LDA + Landauer transport run on fcc Cu(111) / 1 atomic plane of hcp Ru(0001) / fcc Cu(111) junction, listed from the bottom up, coherent, strained by up to 6.5%, close-packed rows parallel, the two leads aligned (remark: the same calculation in r2SCAN missed its lab check on sharp joins of pure metals; an idealized interface; its magnetic state is unsure) finished: areal resistance = 0.348 fΩ m², mean electron reflection probability = 28.0 %, ballistic Landauer conductance per unit area = 0.8046 ×10¹⁵ S/m²
HSE06 ΔSCF on r2SCAN+rVV10 geometries run on hydroxylated (0001) surface of α-Al2O3 with a bridging OH density of 15.3 nm⁻², C atom (bonded to 3 F and C) of intact adsorbed CF3COOH, coverage 0.73 × 10¹⁴ cm⁻² (remark: its lab check passed, but had no case like this; partly dissociated, with a bond stretched by over 18%) finished: EB(C 1s) (adsorbate-free surface E_vac = 0, calibrated to one experimental line) = 297.14 eV
r2SCAN on HSE06 geometries run on α-quartz O2Si, Al_Si, charge 0, spin 1/2, about C1 symmetry, nucleus: O with 1 Si at 1.60 Å and 1 Al at 1.71 Å, 2.67 Å from the atom with the most spin (remark: HSE06, which gave the structure, may spread the hole too far; the sign means little, as η is near 1) finished: oxygen-17 quadrupole coupling constant (QCC) = -2.59 MHz
r2SCAN ΔSCF on r2SCAN+rVV10 geometries run on clean RuAl(110), surface Al atom (bonded to 6 Ru and 3 Al, and to N of the adsorbate; 0.1 Å above the adsorbate-free surface's top heavy atom) beside reacted Sn(NMe2)4 (split into C6H18N3Sn (on Al and Ru) and C2H6N (on Al and Ru)), coverage 1.00 × 10¹⁴ cm⁻² (remark: its lab check passed, but had no case like this; other products may be lower) finished: Al 2p3/2 binding energy shift relative to the substrate peak = 0.45 eV, Al 2p3/2 BE shift from the substrate line (initial-state part only) = 0.47 eV, Al 2p3/2 XPS shift due to final-state effects, measured from the substrate's own peak = -0.02 eV
transition-state theory on r2SCAN+rVV10 run on unpassivated, adsorbate-free Si(001) surface, 2×1, reaction Si2H6(g) → Si2H5* + H* (dissociative adsorption; Si2H5 goes to the P atom and H to the Si atom) at the two atoms of one dimer (bare Si and bare P), 2.36 nm² surface cell (remark: this method missed its lab check on barriers) finished: base-10 logarithm of the rate constant (s⁻¹) at 800 °C, with the adsorbed state as the initial state = 9.3, base-10 logarithm of the rate constant (s⁻¹) at 1000 °C, with the adsorbed state as the initial state = 9.7
rev-vdW-DF2 run on Si(100)-(2×1), with one OH and one H on each dimer, and every OH on the same side of the row, band of the rock of CH3 bonded to C (mixed with the skeletal bend at N bonded to two C and Hf; skeletal bend at Hf bonded to three N and O; the 3rd highest in wavenumber of 3 such; one mode per cell) at the reacting site after the step O-H* + Hf(NEtMe)4 → O-Hf(NEtMe)3* + HNEtMe, 1.2 nm² cell (remark: not checked against measurements; the product may have lower forms) finished: infrared intensity per cell for polarization perpendicular to the surface = 0.6 km/mol
r2SCAN with spin–orbit coupling + Boltzmann transport with a constant mean free path run on LaNiSn2 (Cmcm), r2SCAN structure, axes a < c < b (remark: the same calculation in r2SCAN missed its lab check) finished: 295 K ordinary Hall coeff. (low field, B along a, − for electrons, + for holes) = 6.95 ×10⁻¹⁰ m³/C, ordinary low-field Hall coefficient RH for B ∥ b at 295 K (negative for electrons) = 2.27 ×10⁻¹⁰ m³/C, low-field ordinary Hall coefficient RH at 295 K for B ∥ c = 0.408 ×10⁻¹⁰ m³/C, direction-averaged initial slope dρ_H/dB of the ordinary Hall resistivity at 295 K (negative if electron-like) = 3.21 ×10⁻¹⁰ m³/C
CCSD(T)//ωB97X-D3(BJ) run on gaseous MoO2Cl(OMe), name: chloro(methoxo)dioxomolybdenum (remark: not checked against measurements) finished: ionisation energy (vertical) = 11.50 eV, adiabatic ionisation potential (AIP) = 10.87 eV, vertical EA = 0.80 eV, adiabatic electron affinity (AEA) = 1.87 eV, negative-ion vertical detachment energy = 2.52 eV
rev-vdW-DF2//r2SCAN+rVV10 run on GeH4 adsorbed on β-Si3N4(0001) with 6.0 OH and 6.0 NH per nm², coverage 0.67 per nm², intact (remark: not checked against measurements; the surface is metastable, as it has a lower form) finished: ΔE_ads (negative means binding) = -0.21 eV
ωB97M-V/SMD//B3LYP-D4 run on the aqueous cleavage of the Si-O bond of SiF3-OSO2OH (a cluster model of SiO2 in sulfuric acid) by OH⁻, 3 further explicit waters, etchant at 1 mol/L, associative path (remark: this method missed its lab check) finished: gas-phase electronic contribution to ΔG‡ at 25 °C = -10.4 kJ/mol, continuum solvation contribution to ΔG‡ at 25 °C = 34.0 kJ/mol, zero-point correction to the Gibbs free energy barrier at 25 °C = -2.2 kJ/mol, ΔH_therm contribution to ΔG‡(25 °C) = -0.7 kJ/mol, ΔG‡ − ΔH‡ at 25 °C (entropic term, −TΔS‡) = 0.5 kJ/mol
PBEsol ΔSCF on r2SCAN+rVV10 geometries run on bare CoSi2(111) slab whose topmost trilayer is Si–Co–Si, O atom (bonded to 2 H, and to Si of the surface) of intact adsorbed H2O, coverage 0.91 × 10¹⁴ cm⁻² (remark: not checked against measurements) finished: O 1s chemical shift from oxygen bonded to 2 H in the free H2O molecule, vacuum-referenced by adding the adsorbate-free surface's work function = -0.69 eV
HSE06 hybrid DFT run on vacant O site with fluorine introduced, located close to where amorphous Al2O3 meets the (001) face of bixbyite In2O3, 0.1 angstroms inside the Al2O3 (amorphous) from interface 1 (remark: one site in one model; shallow levels aren't counted) finished: equilibrium charge state at any Fermi energy within the band gap of bixbyite-phase In2O3 = 1 e